Computed values

Compound, System, Functional, Remark, "lg(k/s⁻¹) for the reaction starting from the adsorbed state, 250 °C"
amorphous HfO2 with 6.7 OH/nm², "reaction ZnEt2 → ZnEt* + Et* (ZnEt2 = diethylzinc), 1.19 nm² supercell, gas pressure 10 Pa", transition-state theory on HSE06-D3(BJ)//r2SCAN+rVV10, r2SCAN+rVV10 missed its lab check on sticking probabilities; one patch of a glass that a learned potential made; with estimated vibrations, 6.9
amorphous Si3N4 with 4.3 NH2 and 4.3 NH per nm², "reaction [C9H21NO3Si]H* + Ru(EtCp)2 → [C9H21NO3Si]Ru(EtCp)* + EtCpH (Ru(EtCp)2 = bis(ethylcyclopentadienyl)ruthenium) at a full inhibitor layer of (3-aminopropyl)triethoxysilane (bound by APTES → SiC9H22NO3* + H*; 1.7 per nm²), less one molecule per cell,, 1.16 nm² cell, gas at 10 Pa", transition-state theory on HSE06-D3(BJ)//r2SCAN+rVV10, not checked against measurements; its edge-sharing tetrahedra may be unusually reactive; one patch of a glass that a learned potential made; the slab has a lower form; with estimated vibrations, -19.9
clean W(110) surface, "reaction AlCl3 → AlCl3* (between the inhibitors) at a full inhibitor layer of butanethiol (bound by BuSH → C4H9S* + ½ H2; 6.1 per nm²), less one molecule per cell,, 1.48 nm² supercell, gas pressure 10 Pa", transition-state theory on rev-vdW-DF2//r2SCAN+rVV10, "not checked against measurements; from a constrained structure, not a true saddle; the inhibitors move aside, over an unknown barrier; the reference layer relaxed to a lower form; the top may be a constrained point on the way into the layer; with estimated vibrations", 3.0
clean Cu(100) surface, "reaction Hf(NMe2)4 → Hf(NMe2)3* + NMe2* (Hf(NMe2)4 = tetrakis(dimethylamido)hafnium) at a full inhibitor layer of butanethiol (bound by BuSH → C4H9S* + ½ H2; 5.9 per nm²), less one molecule per cell,, 1.01 nm² supercell, gas pressure 10 Pa", transition-state theory on rev-vdW-DF2//r2SCAN+rVV10, "not checked against measurements; a surface atom is drawn up, over an unknown barrier; from a constrained structure, not a true saddle; its electronic state is in doubt; the reference layer relaxed to a lower form; with estimated vibrations", -30.8
OCH3-terminated α-cristobalite SiO2(101) (4.9 OCH3/nm²), "reaction OMe* + RuO4 → RuO4(OMe)* (bound by one of its O in the place of that OMe), 1.63 nm² supercell, gas pressure 10 Pa", transition-state theory on ωB97M-V//r2SCAN+rVV10, r2SCAN+rVV10 missed its lab check on sticking probabilities; with estimated vibrations, -3.0
clean Ru(0001) surface, "reaction [C5H6O2]H* + CoCp2 → [C5H6O2]Co(C5H5)* + CpH (CoCp2 = bis(cyclopentadienyl)cobalt) at a full inhibitor layer of acetylacetone (enol) (bound by Hacac → C5H7O2* + ½ H2; 2.5 per nm²), less one molecule per cell,, 1.57 nm² supercell, gas pressure 10 Pa", transition-state theory on rev-vdW-DF2//r2SCAN+rVV10, "not checked against measurements; a structure isn't fully relaxed; from a constrained structure, not a true saddle; with estimated vibrations", -14.4